Formula  Space group  System  Functional  Remark  Surface energy γ [J m⁻²]
HfNb3C2N2(010) surface  Cm  7.7 Å film  r2SCAN+SOC  doubtful: it includes the strain energy of another functional's geometry  3.04
TaPd2Cu(110) surface  P4/mmm  4.0 Å film  rev-vdW-DF2  doubtful: it includes the strain energy of another functional's geometry  2.16